Computed values

r²SCAN gives the copper cobalt vanadium oxide CuCoVO<sub>6</sub> in P2<sub>1</sub> a density of 5.35 g/cm³, an energy above competing phases of 119 meV/atom and a cohesive energy of 4.78 eV/atom.